First-principles data

In2Ag2SeSTe2 in R3m, superlattice, 1/1 stacking; DFT (PBEsol); electronic density of states near the Fermi level (within about 0.4 eV) 0.313 states/eV per atom
tetragonal perovskite TiPbO3; BLYP; median optical excitation energy 5.835 eV
Ti2CaSrO6 in P4/mmm, superlattice, 2/2 stacking; DFT (PBEsol) (remark: doubtful: two programs disagree under PBEsol); extinction coefficient at 193 nm 0.972
Pd4AlHfCd2 in P4/nmm, superlattice, 2/2 stacking; DFT (PBEsol); ΔHf -0.61 eV atom⁻¹
AlPdTcTi in F-43m; DFT (PBEsol); cell volume per atom 14.2 Å3/atom
CrAs2 in P63/mmc; r2SCAN meta-GGA; R(589 nm) 47.80 %; n(589 nm) 4.570; extinction coefficient at 589 nm 1.999; n(193 nm) 1.148; extinction coefficient at 193 nm 2.629
GaTeSiAs, 2D sheet, bilayer, parallel stacking, Te over Si; r2SCAN+D3(BJ); calculated lowest direct bandgap 1.095 eV
Ta4Zr2TiHfGe4 in P4mm, superlattice, 1/1 stacking; PET-MAD-S 1.6 (machine-learned potential); cell volume per atom 18.2 Å3/atom
PtZrSi2 in Cmcm; r2SCAN meta-GGA; ΔHf -0.89 eV atom⁻¹
Al2Te3 in I41md; mBJ; conduction-band effective mass 0.45 mₑ
Sn4Ag2ZrHf in P4mm; r2SCAN meta-GGA; ΔHf -0.23 eV atom⁻¹
Ti3SnN in Cmcm; r2SCAN meta-GGA; cell volume per atom 15.0 Å3/atom